First-principles data

We ran HSE06 on a Si atom (bonded to 1 O at 1.59 Å and 2 Si at 2.27 to 2.28 Å; 0.0 Å from the defect's centre; 1.0 Å into the Si from the Si/SiO2 interface at the channel's upper face) at a Si dangling bond (backed by two Si and one O) (charge +1; 1.0 Å into the Si from the Si/SiO2 interface at the channel's upper face) in a stack of Al2O3/SiO2 on Si(001) (remark: one small model of the interface) and found that its intrinsic-atomic-orbital (IAO) charge of Si (ground state) is 0.85 e. We ran HSE06 on a Si atom (bonded to 1 O at 1.69 Å and 3 Si at 2.35 to 2.36 Å; 1.8 Å from the defect's centre; 0.7 Å into the Si from the interface) at a regular Si-Si bond with added H (charge -1; 0.3 Å into the amorphous SiO2 from the interface) in a stack of SiO2 on Si(001) (remark: one small model of the interface; the passivant doesn't stay bonded at the defect) and found that its intrinsic-atomic-orbital (IAO) charge of Si (ground state) is 0.47 e. We ran HSE06 on a Si atom (bonded to 1 O at 1.61 Å, 1 H at 1.80 Å and 2 Si at 2.35 to 2.39 Å; 2.0 Å from the defect's centre; 1.0 Å into the Si from the interface) at a regular Si-Si bond with added F (charge +1; 0.9 Å into the Si from the interface) in a stack of Si4O5N2 layer on the (001) surface of silicon (remark: one small model of the interface) and found that its intrinsic-atomic-orbital (IAO) charge of Si (ground state) is 0.86 e.